{"formula": "w-aluminium nitride", "case": "Ca-for-Al substitution paired with an Al-site vacancy, total spin moment of 2 μB in the +2 charge state and 1 μB in the +1 charge state", "xc": "DD-r2SCAN", "remark": "the same atoms are lower as another defect; such values missed their lab check", "emission linewidth at 0 K for electron capture by the +2 charge state [eV]": 0.51}
{"formula": "cubic Y2O3", "sg": "Ia-3", "case": "Ti on Y's site, on the Y site with 6 O neighbours at a mean 2.28 Å, net spin 0 μB at charge +1 and 1 μB at charge 0", "xc": "DD-r2SCAN", "remark": "the host also self-traps holes; such values missed their lab check", "emission linewidth at 0 K for hole capture by the 0 charge state [eV]": 0.65}
{"formula": "beta-Ga2O3", "sg": "C2/m", "case": "S on O's site next to interstitial H, on the O site with 3 Ga neighbours at a mean 1.91 Å, net spin 1 μB at charge +2 and 0 μB at charge +1", "xc": "DD-r2SCAN", "remark": "one charge is never the lowest (negative U); the pair isn't bound at some charges; such values missed their lab check", "emission linewidth at 0 K for electron capture by the +2 charge state [eV]": 0.51}
{"formula": "hafnium zirconate (HfZrO4)", "sg": "Pc, #7", "case": "oxygen divacancy, on the O site with 2 Hf + 1 Zr neighbours at a mean 2.11 Å and the O site with 2 Hf + 2 Zr neighbours at a mean 2.19 Å, net spin 1 μB at charge +3 and 0 μB at charge +2, metastable configuration at charge +3", "xc": "HSE06", "remark": "one charge is never the lowest (negative U); the pair isn't bound at some charges; such values missed their lab check", "emission linewidth at 0 K for electron capture by the +3 charge state [eV]": 0.48}
{"formula": "monoclinic zirconium oxide", "sg": "P2_1/c, #14", "case": "Ga-for-Zr substitution, total spin moment of 1 μB in the 0 charge state and 0 μB in the -1 charge state", "xc": "HISS", "remark": "the same atoms are lower as another defect; such values missed their lab check", "emission linewidth at 0 K for electron capture by the 0 charge state [eV]": 0.57}
{"formula": "3C-SiC", "sg": "F-43m", "case": "B on C's site, net spin 1 μB at charge 0 and 0 μB at charge -1", "xc": "HISS", "remark": "such values missed their lab check", "emission linewidth at 0 K for electron capture by the 0 charge state [eV]": 0.50}
{"formula": "monoclinic hafnium dioxide", "sg": "P2_1/c, #14", "case": "interstitial Fe, total spin moment of 4 μB in the +2 charge state and 3 μB in the +1 charge state", "xc": "HSE06", "remark": "such values missed their lab check", "emission linewidth at 0 K for electron capture by the +2 charge state [eV]": 0.50}
{"formula": "rutile SnO2", "sg": "P42/mnm", "case": "Mg on Sn's site, net spin 2 μB at charge 0 and 1 μB at charge -1", "xc": "r2SCAN", "remark": "the spin is unsure; a lower electronic state was found; depends on the cell's size; such values missed their lab check", "emission linewidth at 0 K for electron capture by the 0 charge state [eV]": 0.36}